Q: What does DFT (LDA) give for Cl substituting for Se (site 8 of 8) in InGa7Se8 in Pm (6.25% Cl) (remark: doubtful: the moment doesn't fit the electron count, so bands are partly filled on this k-mesh)?
A: The calculated HOMO-LUMO energy gap ΔEHL is 0.000 eV.

Q: What does DFT-PBE give for Te at the Sb position in InGaAl₂SbAs₃ in Pm (1-in-4 replacement)?
A: The calculated HOMO-LUMO energy gap ΔEHL is 0.000 eV.

Task: estimate the DFT-PBE result for a neutral In vacancy (site 5 of 5) in In5AlAs6 in P3m1 (36-atom cell).
Answer: calculated HOMO-LUMO energy gap ΔEHL 0.000 eV

Task: estimate the DFT-PBEsol result for Cd at the Ga position (site 2 of 4) in Ga₆P₅N in Cm (1-in-18 replacement).
Answer: calculated HOMO-LUMO energy gap ΔEHL 0.000 eV